formula	system	method	remark	result
dried non-crystalline SiO₂ featuring exposed, strained Si sites and free OH groups at an areal density of 1.4 nm⁻²	reaction BuSH → SBu* + H* (by S-H scission, opening one of the surface's Si-O bonds; BuSH = butanethiol), A = 1.45 nm² per cell	r²SCAN+rVV10	this method missed its lab check on barriers; one patch of a glass that a learned potential made; the slab has a lower form	ΔE‡ (from the adsorbed state) 0.49 eV; ΔE‡ relative to the separated reactants -0.72 eV
Ge(001)-(2×1), bare except at the reaction site	reaction Cl* + H* → HCl(g) (recombinative desorption) at neighbouring atoms of two dimers in one row (Ge-Cl and Ge-H), A = 2.56 nm² per surface cell	rev-vdW-DF2//r²SCAN+rVV10	r2SCAN+rVV10 missed its lab check on barriers	E_a 1.16 eV; ΔE‡_rev (adsorbed products) 0.03 eV; overall activation energy, largest rise from any state to a later one, with desorption included 1.45 eV
clean Si(001)-(2×1)	reaction Ga (second layer) + Si (top layer) → Ga (top layer) + Si (second layer) (direct exchange between the top two layers; the two bonded atoms swap places directly, with no adatom or vacancy to help), A = 2.36 nm² per surface cell	r²SCAN+rVV10	not checked against measurements; a bare dimer is flat rather than buckled in some state; its electronic state is in doubt	E_a 1.30 eV; reverse reaction barrier 1.87 eV; overall energy barrier (largest rise from any state to a later one) 1.30 eV
Si(111) terminated with one H per outermost Si atom	etch step (*Si)SiCl3 + Cl2(g) → *SiCl + SiCl4(g) (Cl2 breaking the last Si-Si back bond), surface area of 1.15 nm² per cell	r²SCAN+rVV10	this method missed its lab check on barriers; a lower path may exist	ΔE‡ relative to the adsorbed state 1.14 eV; saddle-point energy relative to the separated reactants 0.87 eV; barrier for the reverse step, starting from the adsorbed products 4.36 eV; overall energy barrier, desorption included (largest energy rise from any state to any later state) 1.14 eV
bare W(110)	reaction CoCp(CO)2 → C7H4CoO2* + H* (by C-H scission; CoCp(CO)2 = dicarbonyl(cyclopentadienyl)cobalt), 1.13 nm² cell	optB88-vdW//r²SCAN+rVV10	r2SCAN+rVV10 missed its lab check on barriers; the adsorbed molecule has a nearly broken bond	ΔE‡ (from the adsorbed state) 0.90 eV
bare Co(0001)	reaction Mo(NMe2)4 → Mo(NMe2)3* + NMe2* (Mo(NMe2)4 = tetrakis(dimethylamido)molybdenum), 0.84 nm² cell	r²SCAN+rVV10	this method missed its lab check on barriers; crowded by its periodic images	ΔE‡ (from the adsorbed state) 0.37 eV; ΔE‡ relative to the separated reactants -2.56 eV
otherwise hydrogen-covered silicon (001)-(2×1) surface with a germanium top layer	reaction PHC(CH3)3* → PH2* + CH2C(CH3)2(g) (β-hydride elimination; the group's β H atom goes to the P atom that bore the alkyl) at the two atoms of one dimer (Ge-PHC(CH3)3 and Ge-H), A = 2.36 nm² per surface cell	ωB97M-V//r²SCAN+rVV10 with a CCSD(T) cluster correction	not checked against measurements; a lower path may exist	E_a 3.08 eV; ΔE‡_rev (adsorbed products) 2.11 eV
β-phase Si₃N₄ (0001) surface functionalized with NH₂ at 6.0 groups/nm² and NH at 6.0 groups/nm²	etch step (*N)SiF3 + H2(g) → *NH + SiHF3(g) (H2 breaking the last Si-N back bond; once the site has reacted with 2 HF; the site also has a dative bond), simulation cell of 1.50 nm²	r²SCAN+rVV10	this method missed its lab check on barriers; the reference surface relaxed to a lower form	intrinsic activation barrier (referenced to the adsorbed reactants) 1.85 eV; saddle-point energy relative to the separated-reactant asymptote 1.78 eV; ΔE‡_rev (adsorbed products → TS) 1.59 eV
hydrogenated amorphous silicon, with 10% H (modelled as H12Si108)	reaction Si-Si + HF → Si-F + H-Si of one molecule with one Si-Si bond, at one 2.49 Å bond picked for a low transition state, with the attacked Si bonded to 4 Si, and the leaving Si to 4 Si at angles of 82°, 111° and 132° to the bond	PBE0-D3(BJ) on r²SCAN+rVV10 geometries	barely checked against measurements; a learned potential made the glass; other bonds change too; probably about 0.2 eV too low, to judge by coupled cluster on molecules; the highest of 2 saddles	activation energy E_a from the lowest-energy pre-reaction state at the bond 0.91 eV
bare m-HfO₂(1̄11) surface	etch step CHF3(g) → CF2 (near the surface, with no covalent bond to it) + F (on 1 Hf) + H (on 1 O) (CHF3 breaking its C-F bond), surface area of 1.31 nm² per cell	rev-vdW-DF2//r²SCAN+rVV10	not checked against measurements; a lower path may exist	ΔE‡ relative to the adsorbed state 1.04 eV; saddle-point energy relative to the separated reactants 0.49 eV; E_a,rev 0.14 eV; overall barrier (largest rise from any state to a later one) 1.04 eV
bare Cu(111)	reaction CH3S* → CH3* + S* at a full inhibitor layer of methanethiol (bound by MeSH → CH3S* + ½ H2; 6.1 per nm²), 1.48 nm² cell	optB88-vdW//r²SCAN+rVV10	r2SCAN+rVV10 missed its lab check on layers' densities and losses	E_a 1.28 eV
otherwise H-covered 4H-SiC(000-1) with bilayer steps	reaction NH3(g) → NH2* + H* (dissociative adsorption) at two neighbouring atoms of a step's edge (bare Si and bare Si), 2.62 nm² cell	rev-vdW-DF2//r²SCAN+rVV10	r2SCAN+rVV10 missed its lab check on barriers; a spin crossing wasn't calculated	transition-state energy relative to the adsorbed state 0.02 eV; reverse reaction barrier 2.16 eV
non-crystalline Al₂O₃ with 7.2 surface OH groups per square nanometer	reaction OH* + ethanedithiol → C2H5S2* + H2O (ethanedithiol = 1,2-ethanedithiol), A = 1.11 nm² per cell	HSE06-D3(BJ)//r²SCAN+rVV10	r2SCAN+rVV10 missed its lab check on barriers; one patch of a glass that a learned potential made; the slab has a lower form	ΔE‡ (from the adsorbed state) 0.51 eV; ΔE‡ relative to the separated reactants -0.60 eV
pristine Pt(111)	reaction Si(nPr)(OMe)3 → Si(nPr)(OMe)2* + OMe* (Si(nPr)(OMe)3 = trimethoxy(propyl)silane), A = 1.07 nm² per cell	r²SCAN+rVV10	this method missed its lab check on barriers; its electronic state is in doubt	ΔE‡ (from the adsorbed state) 0.72 eV; ΔE‡ relative to the separated reactants -0.77 eV
bare TiN(100)	reaction MoCl5 → MoCl4* + Cl* at a full inhibitor layer of acetic acid (bound by AcOH → C2H3O2* + ½ H2; 5.6 per nm²), 1.78 nm² cell	rev-vdW-DF2//r²SCAN+rVV10	not checked against measurements; from a constrained structure, not a true saddle; the adsorbed precursor is ionized, so this holds only at about one per cell	ΔE‡ (from the adsorbed state) 2.49 eV
pristine Ru(0001)	reaction Hthd → C11H19O2* + H* (by C-H scission; Hthd = 2,2,6,6-tetramethyl-3,5-heptanedione (enol)), A = 1.57 nm² per cell	optB88-vdW//r²SCAN+rVV10	r2SCAN+rVV10 missed its lab check on barriers	ΔE‡ (from the adsorbed state) 0.55 eV; ΔE‡ relative to the separated reactants -1.30 eV
Si₂N₂O (amorphous)	reaction Si-O + HBr → Si-Br + H-O of one molecule with one Si-O bond, at the bond giving the lowest saddle point located	PBE0-D3(BJ) on r²SCAN+rVV10 geometries	barely checked against measurements; a learned potential made the glass; probably about 0.2 eV too low, to judge by coupled cluster on molecules; the attacked bond doesn't fully break	activation energy E_a from the lowest-energy pre-reaction state at the bond 0.23 eV
fluorinated wurtzite ZnO(10-10), with 11.9 F per nm²	ligand transfer F* + SiCl(CH3)3 → Cl* + SiF(CH3)3, which hands Cl to a top Zn atom (originally bonded to 4 F and 1 O), 1.34 nm² cell	ωB97M-V//r²SCAN+rVV10	r2SCAN+rVV10 missed its lab check on barriers; the surface is metastable, as it has a lower form	ΔE‡ relative to the adsorbed state 0.65 eV; saddle-point energy relative to the separated reactants -0.04 eV; barrier for the reverse step, starting from the adsorbed products 1.12 eV; overall energy barrier, desorption included (largest energy rise from any state to any later state) 0.65 eV
bare C54-TiSi2(001)	reaction Hacac → acac* + H* (by O-H scission; Hacac = acetylacetone (enol)), 1.57 nm² cell	RPBE//r²SCAN+rVV10	r2SCAN+rVV10 missed its lab check on barriers; its electronic state is in doubt; other bonds change too; the slab has a lower form	ΔE‡ (from the adsorbed state) 0.94 eV; ΔE‡ relative to the separated reactants 0.19 eV
amorphous TiO2 with 4.1 OH per nm²	reaction Hf(NMe2)4 → Hf(NMe2)3* + NMe2* (Hf(NMe2)4 = tetrakis(dimethylamido)hafnium), 1.46 nm² cell	HSE06-D3(BJ)//r²SCAN+rVV10	r2SCAN+rVV10 missed its lab check on barriers; one patch of a glass that a learned potential made	ΔE‡ (from the adsorbed state) 1.01 eV; ΔE‡ relative to the separated reactants -1.48 eV
clean Ge₀.₈₇₅Sn₀.₁₂₅(001)-(2×1) at the in-plane lattice constant of Ge (−1.9% strain)	reaction SiH2Cl2(g) → SiHCl2* + H* (dissociative adsorption) at the two atoms of one dimer (bare Ge and bare Ge), A = 2.56 nm² per surface cell	r²SCAN+rVV10	this method missed its lab check on barriers; one random arrangement of the alloy	transition-state energy relative to the adsorbed state 0.48 eV; ΔE_TS with reactants at infinite separation as reference 0.07 eV; reverse reaction barrier 1.72 eV; overall energy barrier (largest rise from any state to a later one) 0.48 eV
otherwise clean GaN(10-10)	reaction H2(g) + CH3* → H* + CH4(g) (exchange with a surface group; the molecule's H atom bonds to the surface group's C atom, and the rest of the molecule stays on the surface) at a surface Ga atom, a neighbouring N bears H, 1.32 nm² cell	RPBE//r²SCAN+rVV10	not checked against measurements	transition-state energy relative to the adsorbed state 1.21 eV; ΔE_TS with reactants at infinite separation as reference 1.27 eV; ΔE‡_rev (adsorbed products) 1.01 eV; overall activation energy, largest rise from any state to a later one, with desorption included 1.27 eV
clean GaAs(001) with the β2(2×4) reconstruction	reaction AsH3(g) → AsH2* + H* (dissociative adsorption) at the two atoms of one dimer (bare As and bare As), dimer of the uppermost layer, lateral cell area of 2.55 nm²	HSE06-D3(BJ)//r²SCAN+rVV10	r2SCAN+rVV10 missed its lab check on barriers; a higher saddle may lie on the way; the adsorbed state is at another site	transition-state energy relative to the adsorbed state 2.48 eV
otherwise clean (101̄0)-oriented Al₀.₅Ga₀.₅N surface	reaction NH3(g) + CH3* → NH2* + CH4(g) (exchange with a surface group; the molecule's H atom bonds to the surface group's C atom, and the rest of the molecule stays on the surface) at a surface Ga atom, neighbouring N atom carrying H, lateral cell area 1.27 nm²	r²SCAN+rVV10	not checked against measurements; a higher saddle may lie on the way; one random arrangement of the alloy; the barrier may be largely the molecule's release from another site; the saddle covers only a later part of the step	transition-state energy relative to the adsorbed state 1.43 eV; ΔE_TS with reactants at infinite separation as reference -0.18 eV; ΔE‡_rev (adsorbed products) 0.56 eV